Simulation summary

monoclinic TlCo₂AlO₆ in C2/m was studied in r2SCAN+rVV10, where its shear modulus μ equals 69 GPa and its Young's modulus E equals 177 GPa.
Within r2SCAN+U, BaLaFe2O6 in P4/mmm is found to have a shear modulus μ of 95 GPa and a Young's modulus E of 241 GPa.
Within r2SCAN+rVV10, CaSiP2 in Fdd2 is found to have a shear modulus μ of 32 GPa and a Young's modulus E of 83 GPa.
cubic VCo in Pm-3m was studied in r²SCAN, where its shear modulus μ equals 106 GPa and its Young's modulus E equals 272 GPa.
Within r²SCAN, rhombohedral LiYO₂ in R-3m is found to have a shear modulus μ of 38 GPa and a Young's modulus E of 100 GPa.
tetragonal LuCuAs₂ in P4/nmm was studied in r²SCAN, where its shear modulus μ equals 49 GPa and its Young's modulus E equals 125 GPa.
Within r²SCAN, tetragonal Sc₂NiGa₈ in P4/mmm is found to have a shear modulus μ of 45.2 GPa and a Young's modulus E of 117 GPa.
rhombohedral ScMg₅Au₄ in R-3m (no spin) was studied in r²SCAN, where its shear modulus μ equals 31 GPa and its Young's modulus E equals 82 GPa.
rhombohedral Re₃AsS₃ in R-3 was studied in r²SCAN, where its shear modulus μ equals 44.9 GPa and its Young's modulus E equals 108 GPa.
Within r2SCAN+U, double perovskite Ba2CdWO6 in Fm-3m is found to have a shear modulus μ of 61 GPa and a Young's modulus E of 159 GPa.
tetragonal potassium perrhenate in I4₁/a was studied in r2SCAN+rVV10, where its shear modulus μ equals 16 GPa and its Young's modulus E equals 40 GPa.
In the lab, NaBr (Fm-3m) shows a shear modulus of 11.4 GPa and a Young's modulus of 29 GPa. rock-salt sodium bromide was studied in r²SCAN, where its shear modulus μ equals 14 GPa and its Young's modulus E equals 34 GPa.
Within r²SCAN, rhombohedral BaHfP₂ in R-3m is found to have a shear modulus μ of 49 GPa and a Young's modulus E of 121 GPa.
Within r2SCAN+rVV10, orthorhombic KCoO₂ in Cmcm is found to have a shear modulus μ of 20.5 GPa and a Young's modulus E of 53.2 GPa.
orthorhombic IrPS in Pca2₁ was studied in PBE, where its shear modulus μ equals 124.8 GPa and its Young's modulus E equals 307 GPa.
TiOF2 in P4/mbm was studied in r2SCAN+rVV10, where its shear modulus μ equals 70 GPa and its Young's modulus E equals 161 GPa.
cubic Lu₄IrAu₃ in Im-3m was studied in r²SCAN, where its shear modulus μ equals 42 GPa and its Young's modulus E equals 112 GPa.
Within r2SCAN+rVV10, monoclinic Tl₄TiSe₄ in P2₁/c is found to have a shear modulus μ of 9 GPa and a Young's modulus E of 24 GPa.
β-NaFeO2-type cadmium germanium nitride was studied in r²SCAN, where its shear modulus μ equals 75.6 GPa and its Young's modulus E equals 196 GPa.
ZrNbMoB6 in R-3m was studied in PBE, where its shear modulus μ equals 219 GPa and its Young's modulus E equals 518 GPa.
Within r2SCAN+rVV10, rhombohedral Mg₂CdF₆ in R-3 is found to have a shear modulus μ of 23 GPa and a Young's modulus E of 59 GPa.
cubic Fe₂VGa in Fm-3m was studied in r²SCAN, where its shear modulus μ equals 97 GPa and its Young's modulus E equals 242 GPa.
Within r²SCAN, orthorhombic GdNi₂Si in Cmcm is found to have a shear modulus μ of 45.6 GPa and a Young's modulus E of 122 GPa.
Within r2SCAN+rVV10, beta-lead(II) oxide in Pbcm is found to have a shear modulus μ of 15 GPa and a Young's modulus E of 38 GPa.